Calculations on an O atom (bonded to 2 Ga; 2.77 Å from the defect) at an O vacancy holding one H (charge +1; as H on metal; the missing O was bonded to 3 Ga; nearest metals Ga at 1.9 Å, Ga at 2.0 Å, Ga at 2.4 Å, Ga at 2.8 Å and Ga at 3.6 Å) in am-Ga2O3 with r²SCAN (remark: such values missed their lab check; a learned potential made the glass; the sign means little, as η is near 1) yield a C_Q (e²qQ/h) of ¹⁷O of 4.65 MHz and an electric field gradient asymmetry parameter of 1.
Calculations on an O atom (bonded to 1 In, 1 Ga and 1 Zn; 3.17 Å from the defect) at interstitial H (charge +1; as a hydroxyl; nearest metals Ga at 2.6 Å, In at 2.7 Å, In at 2.7 Å, Ga at 3.0 Å and Zn at 3.4 Å) in am-InGaZnO4 with HSE06 on r2SCAN geometries (remark: such values missed their lab check; a learned potential made the glass; includes a lasting rearrangement of the glass) yield a C_Q (e²qQ/h) of ¹⁷O of 4.20 MHz.
With HSE06 on r2SCAN geometries, we obtain for an O atom (bonded to 4 In at 2.07 to 2.31 Å) in amorphous In-Zn-O with In:Zn = 5:1 (pristine, quenched model 6) (remark: such values missed their lab check; a learned potential made the glass) a C_Q (e²qQ/h) of ¹⁷O of -2.37 MHz.
With r²SCAN, we obtain for an O atom (bonded to 2 In and 1 Ga; 3.60 Å from the defect) at an O vacancy holding two H (charge +2; as one H on metal and a hydroxyl; the missing O was bonded to 1 In and 2 Ga; nearest metals Ga at 1.8 Å, In at 2.2 Å, Ga at 2.5 Å, Ga at 3.4 Å and Ga at 3.8 Å) in amorphous In-Ga-Zn-O (In:Ga:Zn = 2:3:1) (remark: such values missed their lab check; a learned potential made the glass) a C_Q (e²qQ/h) of ¹⁷O of 4.60 MHz and an electric field gradient asymmetry parameter of 0.74.
With HSE06 on r2SCAN geometries, we obtain for an O atom (bonded to 2 Ga and 1 Zn at 1.86 to 1.95 Å) (the lower in coupling of 2 such) in amorphous Ga-Zn oxide (Ga:Zn = 2:1) (defect-free, quenched sample 5) (remark: such values missed their lab check; a learned potential made the glass) a C_Q (e²qQ/h) of ¹⁷O of 5.84 MHz.
With r²SCAN, we obtain for an O atom (bonded to 3 Ga; 3.44 Å from the defect) at interstitial H (charge -1; as H on metal; nearest metals Zn at 1.7 Å, Zn at 1.7 Å, Ga at 2.6 Å, Ga at 3.1 Å and In at 3.3 Å) in amorphous In-Ga-Zn-O (In:Ga:Zn = 1:4:1) (remark: such values missed their lab check; a learned potential made the glass; usually not the lowest form at this charge) a C_Q (e²qQ/h) of ¹⁷O of 6.17 MHz and an electric field gradient asymmetry parameter of 0.28.
Calculations on an O atom (bonded to 3 In and 1 Ga at 1.94 to 2.29 Å) in amorphous In-Ga-Zn-O (In:Ga:Zn = 10:1:1) (pristine, quenched model 5) with HSE06 on r2SCAN geometries (remark: such values missed their lab check; a learned potential made the glass) yield a C_Q (e²qQ/h) of ¹⁷O of 5.17 MHz.
With LAK on r2SCAN geometries, we obtain for an O atom (bonded to 2 Ga and 1 Zn; 3.84 Å from the defect) at interstitial H (charge +1; as a hydroxyl; nearest metals Ga at 2.4 Å, Zn at 2.6 Å, Ga at 2.6 Å, Zn at 3.1 Å and Ga at 3.1 Å) in amorphous Ga-Zn-O with Ga:Zn = 5:1 (remark: such values missed their lab check; a learned potential made the glass; includes a lasting rearrangement of the glass) a C_Q (e²qQ/h) of ¹⁷O of 5.38 MHz.
Calculations on an O atom (bonded to 2 In and 1 Ga; 3.99 Å from the defect) at an O vacancy with one H 3.5 Å away (charge -1; as H on metal; the missing O was bonded to 2 In and 1 Ga; the metals nearest to the vacant site are In at 1.7 Å, In at 1.8 Å, In at 2.1 Å, In at 3.0 Å and In at 3.6 Å) in amorphous In-Ga-Zn-O (In:Ga:Zn = 4:1:1) with HSE06 on r2SCAN geometries (remark: such values missed their lab check; a learned potential made the glass; it may ionize in a larger cell; metals trap two of the electrons, and in HSE06 such forms are almost never as stable as charge +1) yield a C_Q (e²qQ/h) of ¹⁷O of 4.69 MHz.
Calculations on an O atom (bonded to 2 In and 1 Ga; 2.32 Å from the defect) at interstitial H (charge +1; as a hydroxyl; nearest metals In at 2.3 Å, In at 2.5 Å, In at 2.6 Å, Zn at 2.7 Å and In at 2.8 Å) in amorphous In-Ga-Zn oxide (In:Ga:Zn = 3:2:1) with r²SCAN (remark: such values missed their lab check; a learned potential made the glass) yield a C_Q (e²qQ/h) of ¹⁷O of 5.54 MHz and an electric field gradient asymmetry parameter of 0.17.
Calculations on an O atom (bonded to 2 Ga and 1 Zn; to 1 Ga and 2 Zn without the defect; 3.66 Å from the defect) at an O vacancy (charge +2; the missing O was bonded to 4 Zn; nearest metals Zn at 2.3 Å, Zn at 2.5 Å, Zn at 2.7 Å, Zn at 2.7 Å and Ga at 3.3 Å) in amorphous Ga-Zn-O with Ga:Zn = 1:1 with HSE06 on r2SCAN geometries (remark: such values missed their lab check; a learned potential made the glass) yield a C_Q (e²qQ/h) of ¹⁷O of 4.10 MHz.
Calculations on an O atom (bonded to 3 In and 1 Ga; 3.78 Å from the defect) at an O vacancy holding one H (charge -1; as H on metal; the missing O was bonded to 1 In and 2 Ga; nearest metals Ga at 1.8 Å, Ga at 2.0 Å, In at 2.4 Å, Ga at 2.8 Å and In at 3.1 Å) in amorphous In-Ga-O with In:Ga = 2:1 with HSE06 on r2SCAN geometries (remark: such values missed their lab check; a learned potential made the glass; it may ionize in a larger cell; metals trap two of the electrons, and in HSE06 such forms are almost never as stable as charge +1) yield a C_Q (e²qQ/h) of ¹⁷O of -2.06 MHz.
With LAK on r2SCAN geometries, we obtain for an O atom (bonded to 1 In and 3 Zn; 3.16 Å from the defect) at an O vacancy holding one H (charge +1; as H on metal; the missing O was bonded to 2 In and 2 Zn; nearest metals Zn at 1.9 Å, In at 2.3 Å, Zn at 2.6 Å, In at 2.7 Å and Zn at 3.1 Å) in amorphous In-Zn oxide (In:Zn = 1:2) (remark: such values missed their lab check; a learned potential made the glass) a C_Q (e²qQ/h) of ¹⁷O of -2.16 MHz.
Calculations on an O atom (bonded to 3 Ga; 2.24 Å from the defect) at interstitial H (charge -1; as a hydroxyl; nearest metals Ga at 2.5 Å, In at 2.7 Å, In at 3.0 Å, Ga at 3.1 Å and Zn at 3.1 Å) in amorphous In-Ga-Zn-O (In:Ga:Zn = 1:2:1) with HSE06 on r2SCAN geometries (remark: such values missed their lab check; a learned potential made the glass; it may ionize in a larger cell; metals trap two of the electrons, and in HSE06 such forms are almost never as stable as charge +1) yield a C_Q (e²qQ/h) of ¹⁷O of 3.42 MHz.
Calculations on an O atom (bonded to 1 In and 2 Ga; 2.62 Å from the defect) at interstitial H (charge +1; as a hydroxyl; nearest metals Ga at 2.4 Å, Ga at 2.5 Å, Ga at 2.5 Å, Ga at 2.6 Å and In at 3.2 Å) in amorphous In-Ga-O with In:Ga = 1:1 with r²SCAN (remark: such values missed their lab check; a learned potential made the glass) yield a C_Q (e²qQ/h) of ¹⁷O of 4.79 MHz and an electric field gradient asymmetry parameter of 0.27.
Calculations on an O atom (bonded to 1 In, 1 Ga and 1 Zn; 2.37 Å from the defect) at an O vacancy (charge 0; the missing O was bonded to 1 In and 2 Ga; nearest metals In at 1.4 Å, Ga at 1.8 Å, Ga at 2.3 Å, In at 3.5 Å and In at 3.5 Å) in amorphous In-Ga-Zn-O (In:Ga:Zn = 3:1:1) with LAK on r2SCAN geometries (remark: such values missed their lab check; a learned potential made the glass; it may ionize in a larger cell; the sign means little, as η is near 1) yield a C_Q (e²qQ/h) of ¹⁷O of -3.07 MHz.
With LAK on r2SCAN geometries, we obtain for an O atom (bonded to 2 In and 3 Zn; to 2 In and 2 Zn without the defect; 2.80 Å from the defect) at an O vacancy holding two H (charge 0; as two H on metals; the missing O was bonded to 2 In and 2 Zn; nearest metals Zn at 2.0 Å, In at 2.1 Å, Zn at 2.5 Å, In at 2.7 Å and In at 3.4 Å) in amorphous In-Zn-O with In:Zn = 1:1 (remark: such values missed their lab check; a learned potential made the glass; the structure isn't a minimum in HSE06) a C_Q (e²qQ/h) of ¹⁷O of 1.61 MHz.
With HSE06 on r2SCAN geometries, we obtain for an O atom (bonded to 1 Ga and 3 Zn at 1.89 to 2.06 Å) in amorphous In-Ga-Zn-O (In:Ga:Zn = 1:3:2) (pristine, quenched model 8) (remark: such values missed their lab check; a learned potential made the glass) a C_Q (e²qQ/h) of ¹⁷O of -2.98 MHz.
With HSE06 on r2SCAN geometries, we obtain for an O atom (bonded to 1 In, 2 Ga and 1 Zn; 2.97 Å from the defect) at an O vacancy holding two H (charge 0; as two H on metals; the missing O was bonded to 1 In, 1 Ga and 1 Zn; nearest metals Ga at 1.7 Å, Zn at 2.1 Å, In at 2.2 Å, Zn at 3.4 Å and Ga at 3.5 Å) in amorphous In-Ga-Zn-O (In:Ga:Zn = 2:1:2) (remark: such values missed their lab check; a learned potential made the glass) a C_Q (e²qQ/h) of ¹⁷O of -2.50 MHz.
Calculations on an O atom (bonded to 2 In, 1 Ga and 1 Zn; to 1 In, 1 Ga and 1 Zn without the defect; 2.15 Å from the defect) at interstitial H (charge -1; as a hydroxyl; nearest metals Zn at 2.6 Å, Zn at 2.6 Å, In at 2.6 Å, In at 2.6 Å and Ga at 2.7 Å) in amorphous In-Ga-Zn-O (In:Ga:Zn = 5:1:3) with r²SCAN (remark: such values missed their lab check; a learned potential made the glass; metals trap two of the electrons, and in HSE06 such forms are almost never as stable as charge +1; includes a lasting rearrangement of the glass; the sign means little, as η is near 1) yield a C_Q (e²qQ/h) of ¹⁷O of -2.91 MHz and an electric field gradient asymmetry parameter of 0.90.
Calculations on an O atom (bonded to 3 In; 2.67 Å from the defect) at interstitial H (charge -1; as H on metal; nearest metals In at 1.9 Å, In at 2.1 Å, In at 2.9 Å, In at 3.3 Å and In at 3.4 Å) in am-In2O3 with HSE06 on r2SCAN geometries (remark: such values missed their lab check; a learned potential made the glass; usually not the lowest form at this charge) yield a C_Q (e²qQ/h) of ¹⁷O of 4.71 MHz.
With r²SCAN, we obtain for an O atom (bonded to 1 In and 2 Ga; 3.17 Å from the defect) at an O vacancy (charge 0; the missing O was bonded to 1 In and 2 Ga; nearest metals Ga at 1.6 Å, In at 1.7 Å, Ga at 1.9 Å, Ga at 3.0 Å and Ga at 3.4 Å) in amorphous In-Ga oxide (In:Ga = 1:2) (remark: such values missed their lab check; a learned potential made the glass) a C_Q (e²qQ/h) of ¹⁷O of 6.21 MHz and an electric field gradient asymmetry parameter of 0.37.
With LAK on r2SCAN geometries, we obtain for an O atom (bonded to 3 In and 1 Zn; 3.26 Å from the defect) at an O vacancy holding one H (charge +1; as H on metal; the missing O was bonded to 3 In; nearest metals In at 2.0 Å, In at 2.3 Å, In at 3.4 Å, In at 3.6 Å and In at 3.8 Å) in amorphous In-Zn-O with In:Zn = 2:1 (remark: such values missed their lab check; a learned potential made the glass) a C_Q (e²qQ/h) of ¹⁷O of 1.99 MHz.
Calculations on an O atom (neighbours In at 2.11 Å (which has 5 O), In at 2.14 Å (5 O), In at 2.25 Å (5 O), In at 2.55 Å (5 O); 2.35 Å from the defect) at an O vacancy (charge +2; the missing O was bonded to 3 In; nearest metals In at 2.2 Å, In at 2.3 Å, In at 2.4 Å, Ga at 3.6 Å and Ga at 3.8 Å) in amorphous In-Ga-O with In:Ga = 3:1 with LAK on r2SCAN geometries (remark: such values missed their lab check; a learned potential made the glass; includes a lasting rearrangement of the glass) yield a C_Q (e²qQ/h) of ¹⁷O of 3.96 MHz and an electric field gradient asymmetry parameter of 0.63.